Calculated properties

[PBE0-D3(BJ)/SMD//B3LYP-D4] HF/HCl-mediated aqueous cleavage of the Si-O bond, borosilicate glass cluster model Si(OH)3-OB(OH)2, 3 further explicit waters, etchant at 1 mol/L, its parts already together, associative path (remark: this method missed its lab check): Gibbs energy barrier at 25 °C (largest rise from the reactants or any minimum reached first) = 54.4 kJ/mol, log10 of the Eyring rate per bond in s⁻¹ (25 °C, 1 mol/L of preassociated etchant) = 3.3
[LC-ωPBE-D3(BJ)/SMD//B3LYP-D4] the aqueous cleavage of the Mo-O bond of MoO2(OH)-OMoO2OH (a cluster model of MoO3) by F⁻, 1 further explicit water, etchant at 1 mol/L, a path on which the metal first binds the new group (remark: this method missed its lab check; the metal has fewer neighbors than in many solids, so may react far more easily than its film; the metal may hold too few waters; with so few waters the barrier may be far off; ωB97M-V's barriers on metals are below measured ones; forms with a further bridge, which can be much lower, were left out): Gibbs energy barrier at 25 °C (largest rise from the reactants or any minimum reached first) = 35.7 kJ/mol, log10 of the Eyring rate per bond in s⁻¹ (25 °C, 1 mol/L of etchant) = 6.5
[PBE0-D3(BJ)/SMD//B3LYP-D4] Si(CH3)2(OH)–OSi(OH)3 + F⁻(aq) (Si–O cleavage, low-k OSG cluster model), 3 further explicit waters, etchant at 1 mol/L, associative path (remark: this method missed its lab check): Gibbs energy barrier at 25 °C (largest rise from the reactants or any minimum reached first) = 79.0 kJ/mol, log10 of the Eyring rate per bond in s⁻¹ (25 °C, 1 mol/L of etchant) = -1.1
[ωB97M-V/SMD//B3LYP-D4] aqueous-phase oxidation of Si(SiH3)3-SiH3 (a model cluster for silicon) by ClO⁻ at the Si-Si bond, 3 further explicit waters, etchant at 1 mol/L, multistep oxidation (remark: this method missed its lab check; only the oxidant's O transfer was searched, and its Cl transfer may be much faster): Gibbs energy barrier at 25 °C (largest rise from the reactants or any minimum reached first) = 53.7 kJ/mol, log10 of the Eyring rate per bond in s⁻¹ (25 °C, 1 mol/L of etchant) = 3.4, log10 of the second-order Eyring rate constant per bond in L mol⁻¹ s⁻¹ (25 °C, dilute limit) = 3.4
[ωB97M-V/C-PCM//B3LYP-D4] aqueous cleavage of the Zn-O bond of Zn(OH)(H2O)2-OGa(OH)2(H2O) (a cluster model of an oxide of In, Ga, Zn or Sn, such as IGZO or ITO) by HF with H3O⁺, 3 further explicit waters, etchant at 1 mol/L, its parts already together, an alternative to the lowest path found, a path on which the metal first binds the new group (remark: this method missed its lab check; the metal has fewer neighbors than in many solids, so may react far more easily than its film; the metal may hold too few waters; ωB97M-V's barriers on metals are below measured ones; forms with a further bridge, which can be much lower, were left out): Gibbs energy barrier at 25 °C (largest rise from the reactants or any minimum reached first) = 45.8 kJ/mol
[r2SCAN-D4/SMD//B3LYP-D4] the aqueous cleavage of the Ge-O bond of GeF3-OSi(OH)3 (a cluster model of a silicate of Ge) by H2O2 (keeping its O-O bond), 3 further explicit waters, etchant at 1 mol/L, an alternative to the lowest path found, associative path (remark: this method missed its lab check; rough, as a constrained structure stands in for a saddle): Gibbs energy barrier at 25 °C (largest rise from the reactants or any minimum reached first) = 40.9 kJ/mol
[PBE0-D3(BJ)/SMD//B3LYP-D4] Si etch reaction in which HF2⁻(aq) accompanied by NH4⁺(aq) cleaves the Si-Si bond of the model cluster SiH2(OH)-SiH3, 3 further explicit waters, etchant at 1 mol/L, its parts already together, associative path (remark: this method missed its lab check; rough, as its top isn't a saddle): Gibbs energy barrier at 25 °C (largest rise from the reactants or any minimum reached first) = 78.1 kJ/mol, log10 of the Eyring rate per bond in s⁻¹ (25 °C, 1 mol/L of preassociated etchant) = -0.9
[LC-ωPBE-D3(BJ)/SMD//B3LYP-D4] the aqueous cleavage of the Sn-N bond of SnF3-NHSn(OH)3 (a cluster model of the oxidised surface of a nitride of Sn) by HF with H3O⁺, 3 further explicit waters, etchant at 1 mol/L, its parts already together, a path on which the metal first binds the new group (remark: this method missed its lab check; the metal has fewer neighbors than in many solids, so may react far more easily than its film; the metal may hold too few waters; ωB97M-V's barriers on metals are below measured ones; forms with a further bridge, which can be much lower, were left out): Gibbs energy barrier at 25 °C (largest rise from the reactants or any minimum reached first) = 97.7 kJ/mol, log10 of the Eyring rate per bond in s⁻¹ (25 °C, 1 mol/L of preassociated etchant) = -4.3
[LC-ωPBE-D3(BJ)/SMD//B3LYP-D4] attack by two HF(aq) on the SiN_x model cluster Si(NH2)2(OH)-NH2 with rupture of the Si–N bond, 3 further explicit waters, etchant at 1 mol/L, its parts already together, a second alternative to the lowest path found, associative path (remark: this method missed its lab check; ωB97M-V's Si-N barriers are far below those from measured etch rates): Gibbs energy barrier at 25 °C (largest rise from the reactants or any minimum reached first) = 51.9 kJ/mol
[PBE0-D3(BJ)/SMD//B3LYP-D4] the aqueous cleavage of the Si-O bond of Si(OH)3-OC2H5 (a cluster model of deposited SiO2) by water (helped by H3PO4), 3 further explicit waters, etchant at 1 mol/L, an alternative to the lowest path found, associative path (remark: this method missed its lab check): Gibbs energy barrier at 25 °C (largest rise from the reactants or any minimum reached first) = 69.4 kJ/mol
[PBE0-D3(BJ)/SMD//B3LYP-D4] aqueous cleavage of the Zn-O bond of Zn(OH)(H2O)2-OIn(OH)2(H2O) (a cluster model of an oxide of In, Ga, Zn or Sn, such as IGZO or ITO) by HF with H3O⁺, 3 further explicit waters, etchant at 1 mol/L, its parts already together, an alternative to the lowest path found, a path on which the metal first binds the new group (remark: this method missed its lab check; the metal has fewer neighbors than in many solids, so may react far more easily than its film; the metal may hold too few waters; ωB97M-V's barriers on metals are below measured ones; forms with a further bridge, which can be much lower, were left out): Gibbs energy barrier at 25 °C (largest rise from the reactants or any minimum reached first) = 20.0 kJ/mol
[PBE0-D3(BJ)/SMD//B3LYP-D4] Si-H cleavage by NH2O⁻(aq) in SiH3-H, 3 further explicit waters, etchant at 1 mol/L, associative path (remark: this method missed its lab check): Gibbs energy barrier at 25 °C (largest rise from the reactants or any minimum reached first) = 63.9 kJ/mol, log10 of the Eyring rate per bond in s⁻¹ (25 °C, 1 mol/L of etchant) = 1.6
[ωB97M-V/SMD//B3LYP-D4] F⁻-induced Si–Ge bond scission in the SiGe model cluster Si(OH)3-Ge(SiH3)3 in water, 3 further explicit waters, etchant at 1 mol/L, associative path (remark: this method missed its lab check; ωB97M-V's barriers for Ge and SiGe are far above those from measured etch rates): Gibbs energy barrier at 25 °C (largest rise from the reactants or any minimum reached first) = 37.2 kJ/mol, log10 of the Eyring rate per bond in s⁻¹ (25 °C, 1 mol/L of etchant) = 6.3, log10 of the second-order Eyring rate constant per bond in L mol⁻¹ s⁻¹ (25 °C, dilute limit) = 6.3
[ωB97M-V/SMD//B3LYP-D4] Zn-S bond breaking by H3PO4(aq) in ZnS modeled as a Zn(OH)(H2O)2-SH cluster, 3 further explicit waters, etchant at 1 mol/L, a path on which the metal first binds the new group (remark: this method missed its lab check; the metal has fewer neighbors than in many solids, so may react far more easily than its film; the metal may hold too few waters; ωB97M-V's barriers on metals are below measured ones): Gibbs energy barrier at 25 °C (largest rise from the reactants or any minimum reached first) = 55.5 kJ/mol, log10 of the Eyring rate per bond in s⁻¹ (25 °C, 1 mol/L of etchant) = 3.1
[ωB97M-V/SMD//B3LYP-D4] aqueous cleavage of the Si-P bond of SiH2(OH)-PH2 (a cluster model of phosphorus-doped silicon) by F⁻ with NH4⁺, 3 further explicit waters, etchant at 1 mol/L, its parts already together, an alternative to the lowest path found, associative path (remark: this method missed its lab check): Gibbs energy barrier at 25 °C (largest rise from the reactants or any minimum reached first) = 47.7 kJ/mol
[LC-ωPBE-D3(BJ)/SMD//B3LYP-D4] Ge–Si bond oxidation by aqueous H2O2/NH3 in the Ge(SiH3)3-SiH3 cluster model of SiGe, 3 further explicit waters, etchant at 1 mol/L, its parts already together, multistep oxidation (remark: this method missed its lab check; ωB97M-V's barriers for Ge and SiGe are far above those from measured etch rates): Gibbs energy barrier at 25 °C (largest rise from the reactants or any minimum reached first) = 103.0 kJ/mol, log10 of the Eyring rate per bond in s⁻¹ (25 °C, 1 mol/L of preassociated etchant) = -5.3
[PBE0-D3(BJ)/SMD//B3LYP-D4] peroxyacetic acid/HF oxidation of the Ge-H bond in the SiGe cluster model GeH(SiH3)2-H, in water, 3 further explicit waters, etchant at 1 mol/L, its parts already together, one-step oxidation (remark: this method missed its lab check; B3LYP-D4 and ωB97M-V disagree, so the saddle may be misplaced; ωB97M-V's barriers for Ge and SiGe are far above those from measured etch rates): Gibbs energy barrier at 25 °C (largest rise from the reactants or any minimum reached first) = 97.7 kJ/mol, log10 of the Eyring rate per bond in s⁻¹ (25 °C, 1 mol/L of preassociated etchant) = -4.3
[ωB97M-V/C-PCM//B3LYP-D4] aqueous cleavage of the Si-N bond of Si(SiH3)3-NHSiH3 (a cluster model of silicon-rich nitride) by water, 3 further explicit waters, in pure water, an alternative to the lowest path found, direct path with no adduct (remark: this method missed its lab check; ωB97M-V's Si-N barriers are far below those from measured etch rates): Gibbs energy barrier at 25 °C (largest rise from the reactants or any minimum reached first) = 113.5 kJ/mol
[LC-ωPBE-D3(BJ)/SMD//B3LYP-D4] aqueous-phase hydrolysis of the In-As linkage by water in the In(OH)2(H2O)-AsH2 cluster representing InAs, no further explicit waters, etchant at 1 mol/L, hydrolysis (remark: this method missed its lab check; the metal has fewer neighbors than in many solids, so may react far more easily than its film; the metal may hold too few waters; ωB97M-V's barriers on metals are below measured ones): Gibbs energy barrier at 25 °C (largest rise from the reactants or any minimum reached first) = 100.5 kJ/mol, log10 of the Eyring rate per bond in s⁻¹ (25 °C, in pure water) = -4.8
[r2SCAN-D4/SMD//B3LYP-D4] the aqueous cleavage of the Si-N bond of Si(OH)3-NHSiH3 (a cluster model of silicon nitride) by HF, 4 further explicit waters, etchant at 1 mol/L, associative path (remark: this method missed its lab check; ωB97M-V's Si-N barriers are far below those from measured etch rates): Gibbs energy barrier at 25 °C (largest rise from the reactants or any minimum reached first) = 43.8 kJ/mol, log10 of the Eyring rate per bond in s⁻¹ (25 °C, 1 mol/L of etchant) = 5.1
[ωB97M-V/C-PCM//B3LYP-D4] Si–N bond scission by NH4⁺/HF2⁻ in water for the Si(OH)F2-NHSiH3 cluster model of silicon nitride, 3 further explicit waters, etchant at 1 mol/L, its parts already together, an alternative to the lowest path found, associative path (remark: this method missed its lab check; ωB97M-V's Si-N barriers are far below those from measured etch rates): Gibbs energy barrier at 25 °C (largest rise from the reactants or any minimum reached first) = 30.6 kJ/mol
[LC-ωPBE-D3(BJ)/SMD//B3LYP-D4] water-induced Si–H scission in SiH2(OH)-H under aqueous conditions, 3 further explicit waters, in pure water, an alternative to the lowest path found, direct path with no adduct (remark: this method missed its lab check): Gibbs energy barrier at 25 °C (largest rise from the reactants or any minimum reached first) = 109.1 kJ/mol
[ωB97M-V/C-PCM//B3LYP-D4] water-phase oxidation of Ge-H in the SiGe model cluster Ge(SiH3)3-H by H2O2 with HF, 3 further explicit waters, etchant at 1 mol/L, its parts already together, one-step oxidation (remark: this method missed its lab check; B3LYP-D4 and ωB97M-V disagree, so the saddle may be misplaced; probably too high, as this functional overestimates saddles with a long O-O bond; ωB97M-V's barriers for Ge and SiGe are far above those from measured etch rates): Gibbs energy barrier at 25 °C (largest rise from the reactants or any minimum reached first) = 154.2 kJ/mol, log10 of the Eyring rate per bond in s⁻¹ (25 °C, 1 mol/L of preassociated etchant) = -14.2
[r2SCAN-D4/SMD//B3LYP-D4] the aqueous cleavage of the Mo-O bond of MoO2(OH)-OMoO2OH (a cluster model of MoO3) by HF2⁻, 4 further explicit waters, etchant at 1 mol/L, a path on which the metal first binds the new group (remark: this method missed its lab check; the metal has fewer neighbors than in many solids, so may react far more easily than its film; the metal may hold too few waters; ωB97M-V's barriers on metals are below measured ones; forms with a further bridge, which can be much lower, were left out): Gibbs energy barrier at 25 °C (largest rise from the reactants or any minimum reached first) = 28.0 kJ/mol, log10 of the Eyring rate per bond in s⁻¹ (25 °C, 1 mol/L of etchant) = 7.9